DFT results

crystal, space group, theory, result, experimental value
UCoGa5, "P4/mmm, no. 123", r²SCAN, calculated density 8.93 g cm⁻³; formation energy ΔEcp relative to the most competing phases -29 meV per atom; cohesive energy 3.86 eV/atom; N(EF) 0.46 per eV per atom, "density = 8.88 g/cm³ (HoGa5Co type, single crystal, X-ray density, X-ray diffraction)"
Pt2HfAl, "P6_3/mmc, no. 194", r2SCAN+rVV10, calculated density 14.74 g cm⁻³; formation energy ΔEcp relative to the most competing phases -64 meV per atom; cohesive energy 6.88 eV/atom; N(EF) 0.42 per eV per atom, -
Sr2SeCl2, P-3m1, r2SCAN+rVV10, calculated density 3.72 g cm⁻³; formation energy ΔEcp relative to the most competing phases 35 meV per atom; cohesive energy 4.52 eV/atom, -
δ-uranic oxide, -, r2SCAN+rVV10, calculated density 6.73 g cm⁻³; formation energy ΔEcp relative to the most competing phases 39 meV per atom; cohesive energy 6.84 eV/atom, "density = 6.7 g/cm³ (δ, cubic)"
SrRh2, "P6_3/mmc, no. 194", r²SCAN, calculated density 8.57 g cm⁻³; formation energy ΔEcp relative to the most competing phases 12 meV per atom; cohesive energy 4.48 eV/atom; N(EF) 0.76 per eV per atom, "SrRh2 (Cu2Mg type (C15), Fd-3m): density = 8.605 g/cm³"
AgInS2 (silver indium disulfide), "Pna2_1, no. 33", r²SCAN, calculated density 4.83 g cm⁻³; formation energy ΔEcp relative to the most competing phases -31 meV per atom; cohesive energy 3.37 eV/atom, "AgInS2 (chalcopyrite, I-42d): density = 4.97 g/cm³"
LaCuSi, "P6_3/mmc, no. 194", r²SCAN, calculated density 5.95 g cm⁻³; formation energy ΔEcp relative to the most competing phases -44 meV per atom; cohesive energy 4.84 eV/atom; N(EF) 0.25 per eV per atom, -
Nb4Ni7Al4, "P-43m, no. 215", r²SCAN, calculated density 7.20 g cm⁻³; formation energy ΔEcp relative to the most competing phases 67 meV per atom; cohesive energy 5.25 eV/atom; N(EF) 0.64 per eV per atom, -
Sr3YCoO6, "R-3c, no. 167", r²SCAN, calculated density 5.59 g cm⁻³; cohesive energy 5.71 eV/atom, -
LaPt2Ge2, P21/c, r²SCAN, calculated density 11.48 g cm⁻³; formation energy ΔEcp relative to the most competing phases -69 meV per atom; cohesive energy 5.66 eV/atom; N(EF) 0.38 per eV per atom, -
BiB3O6 (BIBO), "P-1, no. 2", r²SCAN, calculated density 4.67 g cm⁻³; formation energy ΔEcp relative to the most competing phases 49 meV per atom; cohesive energy 6.05 eV/atom, BiB3O6 (C2): density = 4.8969 g/cm³ (single crystal)
Pb3ZnSnGe4O14, "P1, no. 1", r²SCAN, calculated density 6.79 g cm⁻³; formation energy ΔEcp relative to the most competing phases 14 meV per atom; cohesive energy 4.67 eV/atom, -
Ca7Ag4Si4, "P-43m, no. 215", r²SCAN, calculated density 3.76 g cm⁻³; formation energy ΔEcp relative to the most competing phases 136 meV per atom; cohesive energy 3.32 eV/atom; N(EF) 0.38 per eV per atom, -
Pt3Pb2, "P-3m1, no. 164", r2SCAN+rVV10, calculated density 15.94 g cm⁻³; cohesive energy 5.03 eV/atom; N(EF) 0.393 per eV per atom, -
LaY3, "Pm-3m, no. 221", PBE, calculated density 4.99 g cm⁻³; formation energy ΔEcp relative to the most competing phases 33 meV per atom; cohesive energy 4.17 eV/atom; N(EF) 1.87 per eV per atom, -
PbMgCl6, "P312, no. 149", r2SCAN+rVV10, calculated density 3.51 g cm⁻³; cohesive energy 2.99 eV/atom, -
La6O8(O2), "Cm, no. 8", r²SCAN, calculated density 6.48 g cm⁻³; cohesive energy 6.66 eV/atom, -
PrMg4Zr, "P4/nmm, no. 129", r²SCAN, calculated density 3.77 g cm⁻³; N(EF) 0.618 per eV per atom, -
Ba2AgInTe4, "I-42m, no. 121", r²SCAN, calculated density 6.19 g cm⁻³; formation energy ΔEcp relative to the most competing phases 63 meV per atom; cohesive energy 3.50 eV/atom, -
LuZr2Te6, "P-31m, no. 162", PBE, calculated density 6.34 g cm⁻³; formation energy ΔEcp relative to the most competing phases 42 meV per atom; cohesive energy 4.38 eV/atom; N(EF) 0.29 per eV per atom, -
Ti3Hg4C2, "R-3m, no. 166", r²SCAN, calculated density 11.00 g cm⁻³; cohesive energy 3.98 eV/atom; N(EF) 0.338 per eV per atom, -
CuSbI, "R-3m, no. 166", r2SCAN+rVV10, calculated density 5.84 g cm⁻³; formation energy ΔEcp relative to the most competing phases 71 meV per atom; cohesive energy 2.89 eV/atom, -
CsPd3Bi2, P-3m1, r2SCAN+rVV10, calculated density 8.96 g cm⁻³; formation energy ΔEcp relative to the most competing phases 11 meV per atom; cohesive energy 3.56 eV/atom; N(EF) 0.49 per eV per atom, -
CaRu2P2, "I4/mmm, no. 139", r²SCAN, calculated density 6.25 g cm⁻³; formation energy ΔEcp relative to the most competing phases -160 meV per atom; cohesive energy 5.32 eV/atom; N(EF) 0.25 per eV per atom, -
GaAlSeS2, P-3m1, optB86b-vdW, calculated density 3.75 g cm⁻³, -
ReFeP, "Pnma, no. 62", r²SCAN, calculated density 13.01 g cm⁻³; formation energy ΔEcp relative to the most competing phases 51 meV per atom; cohesive energy 5.46 eV/atom; N(EF) 0.26 per eV per atom, -
Cu3NbTe2S2, Cmm2, r2SCAN+rVV10, calculated density 5.47 g cm⁻³; formation energy ΔEcp relative to the most competing phases 39 meV per atom; cohesive energy 4.30 eV/atom, -
Pr2SiO4(CN2), "P-1, no. 2", r²SCAN, calculated density 5.05 g cm⁻³; formation energy ΔEcp relative to the most competing phases -27 meV per atom, -
ReSbO6, "R-3, no. 148", r2SCAN+rVV10, calculated density 7.10 g cm⁻³; formation energy ΔEcp relative to the most competing phases 36 meV per atom; cohesive energy 5.03 eV/atom, -
Fe3GaAlB3, "Cmcm, no. 63", r²SCAN, calculated density 6.29 g cm⁻³; formation energy ΔEcp relative to the most competing phases 64 meV per atom; cohesive energy 5.07 eV/atom; N(EF) 0.20 per eV per atom, -
BaCd2P2, "P-3m1, no. 164", r2SCAN+rVV10, calculated density 5.56 g cm⁻³; formation energy ΔEcp relative to the most competing phases -85 meV per atom; cohesive energy 3.15 eV/atom, -
NaSr3SbO6, "R-3c, no. 167", r²SCAN, calculated density 5.23 g cm⁻³; formation energy ΔEcp relative to the most competing phases -73 meV per atom; cohesive energy 4.95 eV/atom, -